First-principles data

Calculations on Na2Mg(PO4)F (Pbcn) with DFT (r2SCAN) yield a crystallographic density D_x of 2.96 g cm⁻³, a decomposition energy (negative if stable) of -34 meV/atom and an atomization energy per atom of 4.96 eV atom⁻¹.
Calculations on α-Ta5Si3 (I4/mcm) with r²SCAN+rVV10 yield a crystallographic density D_x of 13.08 g cm⁻³, a decomposition energy (negative if stable) of -60 meV/atom, an atomization energy per atom of 7.70 eV atom⁻¹ and a DOS(E_F) of 0.33 per eV per atom. In experiments on it, the density is 13.06 g/cm³ (X-ray).
Calculations on LaRu2Si2 (I4/mmm, #139) with DFT (r2SCAN) yield a crystallographic density D_x of 7.38 g cm⁻³, a decomposition energy (negative if stable) of -106 meV/atom, an atomization energy per atom of 6.12 eV atom⁻¹ and a DOS(E_F) of 0.37 per eV per atom.
Calculations on CaHCl (P63/mmc) with r²SCAN+rVV10 yield a crystallographic density D_x of 2.53 g cm⁻³, a decomposition energy (negative if stable) of 75 meV/atom and an atomization energy per atom of 3.69 eV atom⁻¹. Experimentally, CaHCl (PbClF type, P4/nmm) has a density of 2.45 g/cm³ (298 K).